formula, system, theory, average arsenic–fluorine bond length [Å], shortest intermolecular F···F distance [Å], intermolecular d_min(As···F) [Å]
solid-phase AsF5, "molecular crystal in the P63/mmc structure, primitive cell of 2 formula units", rev-vdW-DF2, 1.728, 2.80, 3.62